Computed values

According to HSE, the (010) surface of SnSiGe2 [Pmc21] (14.2 Å film, hydrogen-capped) has an electron affinity of 3.62 eV.
According to GGA-PBEsol, the (100) surface of In5P3Sb2 [C2] (19.4 Å film) has an electron affinity of 3.69 eV.
At the GGA-PBEsol level, monoclinic Bi3O6Sc(010) surface [P2_1/c] (d_slab = 9.2 Å) shows an electron affinity of 3.21 eV.
According to r²SCAN, yttrium at the indium position (Y_In) in a sheet of indium trichloride (InCl3) (substituted fraction x = 1/8) has an electron affinity of 3.99 eV.
When Ta2O5 (phase not stated) is measured, the electron affinity is 3.3 eV. According to GGA-PBEsol, B-ditantalum pentoxide(001) surface (d_slab = 13.4 Å) has an electron affinity of 5.76 eV.
According to HSE12+SOC, the (110) surface of BaSiF6 [Fm-3m] (6.0 Å film) has an electron affinity of 1.88 eV.
At the r²SCAN level, hexagonal KPZn(11-20) surface [P6_3/mmc] (d_slab = 6.1 Å) shows an electron affinity of 2.64 eV.
At the LDA level, orthorhombic MgS2SeZn2(010) surface [Imm2] (d_slab = 11.8 Å) shows an electron affinity of 4.14 eV.
At the LDA level, monoclinic Al2NP(010) surface [Cm] (d_slab = 5.2 Å) shows an electron affinity of 4.54 eV.
In experiments on Sn2S3 (Pnma), the electron affinity is 3.56 eV (single crystal, 300 K, XPS and IPES). According to HSE, a nanosheet of monoclinic ditin trisulfide (Sn2S3) [P2_1/m] (2-layer) has an electron affinity of 4.48 eV.
According to optB88-vdW, a nanosheet of monoclinic MoSe2Te2W [Cm] (2-layer) has an electron affinity of 3.89 eV.
At the GGA-PBEsol level, monoclinic AcHO2(100) surface [P2_1/m] (d_slab = 8.7 Å) shows an electron affinity of 1.54 eV.